Computed values

According to r²SCAN, Ca3Au6Si5Ge in Fmm2 (remark: doubtful: it includes the strain energy of another functional's geometry) has an excess enthalpy over a mechanical mixture of I4/mmm CaAu2Ge2 and I4/mmm CaAu2Si2 of -0.980 meV atom⁻¹.